When Ca3Ti5O12 (calcium titanium oxide) [C2/c, monoclinic] is calculated with r2SCAN+U, the elastic shear modulus is 59.6 GPa, the elastic modulus is 154 GPa, the Poisson's ratio ν is 0.29, the theoretical density is 3.67 g/cm3, the bulk modulus is 123 GPa and the universal elastic anisotropy (AU) is 0.10. We ran r2SCAN on La2Cu2O5 (lanthanum copper oxide) [Pbam, orthorhombic] and found that its band-gap shift per unit pressure is -10.9 meV/GPa, its calculated dE_g/d ln V is 1.47 eV, its d ln M/d ln V is 0.26 and its bulk modulus is 135 GPa. When Tl2Ce2USe6 (thallium cerium uranium selenide) [C2/m, monoclinic] is calculated with HSE06, the calculated minimum vertical gap between the valence and conduction bands is 2.30 eV. When Cs2PbBrCl3 [I4mm] is calculated with r2SCAN+rVV10 shifted to the HSE06 gap, the ordinary refractive index at 589 nm is 1.89 and the refractive index at 589 nm for light polarized along c is 1.85. When intermetallic FeRh2Ir [Cmmm, orthorhombic] is calculated with r2SCAN, the electronic DOS at the Fermi energy is 0.87 per eV per atom. We ran r2SCAN on SmBO3 [P-1, triclinic] and found that its effective mass of holes at 37° to the a-axis is 1.6 m_e, its m* of holes at 43° from the c-axis is 2.5 m_e and its hole eff. mass (27° from bc-plane normal) is 11 m_e. We ran r2SCAN on AcAgMo2O8 (actinium silver molybdenum oxide) [P-3m1, trigonal] and found that its absolute value of the nuclear quadrupole coupling constant of molybdenum is 0.712 MHz and its highest pure quadrupole resonance frequency of molybdenum is 0.214 MHz. We ran r2SCAN on LaCoCuGe2 (lanthanum cobalt copper germanide) [I-4m2, tetragonal] and found that its ε2^inter(0.5 eV) is 20, its ε2^inter(0.75 eV) is 29, its ε2^inter(1 eV) is 23, its ε2^inter(1.25 eV) is 19, its ε2^inter(1.5 eV) is 20 and its ε2^inter(2 eV) is 15. When TlH2PO4 [P2_1/c, monoclinic] is calculated with r2SCAN, the hole eff. mass (6° from bc-plane normal) is 1.9 m_e, the mh* along b is 2.4 m_e and the m* of holes at 6° from the c-axis is 3.7 m_e. We ran r2SCAN+rVV10 shifted to the HSE06 gap on Pa2SCl8 [C2/m, monoclinic] and found that its refractive index in the long-wavelength limit is 1.97, its ε_inf is 3.90, its n at 589 nm is 2.18, its birefringence Δn at long wavelengths is 0.252, its birefringence at 589 nm is 0.532 and its direct absorption edge (α = 1 μm⁻¹) is 2.67 eV. We ran r2SCAN on intermetallic Nb3V8W [P3m1, trigonal] and found that its σ_abs/V for a small spherical nanoparticle in water at λ = 400–700 nm is 9.4 μm²/μm³ and its σ_abs/V for a small spherical nanoparticle in water at λ = 700–1350 nm is 2.8 μm²/μm³. When CrSiF6 [P-1, triclinic] is calculated with r2SCAN+U, the elastic stiffness constant C11 is 65.3 GPa, the elastic stiffness constant C12 is -4.0 GPa, the elastic stiffness constant C13 is 26.6 GPa, the elastic stiffness constant C22 is 50.8 GPa, the elastic stiffness constant C23 is 27.5 GPa and the elastic stiffness constant C33 is 90.9 GPa.